First-principles data

## antipolar Pbca-HfO2 with 12.5% of the host cations replaced by dysprosium and 3.12% of the oxygen sites left vacant to compensate, stress-free, one quasi-random Hf28Dy4O62 cell
r²SCAN+rVV10 results
Dy effective coordination number: 6.7
d_mean(Dy), bond length: 2.293 angstrom
Hf effective coordination number: 6.6
d_mean(Hf), bond length: 2.126 angstrom
O effective coordination number: 3.4
d_mean(O), bond length: 2.138 angstrom

## polar Pca2₁ ZrO2 containing Dy on 12.5% of cation sites together with compensating O-site vacancies on 3.12% of O sites, stress-free, one quasi-random Zr28Dy4O62 cell
r²SCAN+rVV10 results
remark: a more distorted form of the stress-free polar phase is lower
Dy effective coordination number: 6.8
d_mean(Dy), bond length: 2.307 angstrom
Zr effective coordination number: 6.5
d_mean(Zr), bond length: 2.137 angstrom
O effective coordination number: 3.3
d_mean(O), bond length: 2.149 angstrom